Calculated properties

When a gallium–zinc defect pair (Ga_Al–Zn_Al) in α-Al2O3 in #167 (charge 0, spin 1/2, about C1 symmetry, nucleus: O with 3 Al at 1.88 to 2.02 Å, with the most spin) is calculated with HSE06 hybrid DFT (remark: HSE06, which gave the structure, may spread the hole too far), the ¹⁷O HFC principal value Aii (lowest in magnitude) is 54.5 MHz, the ¹⁷O A-tensor eigenvalue of intermediate magnitude is 54.7 MHz, the ¹⁷O principal hyperfine coupling constant (largest in magnitude) is -243 MHz and the core correction A1c to the ¹⁷O Fermi-contact hyperfine coupling is 83.6 MHz.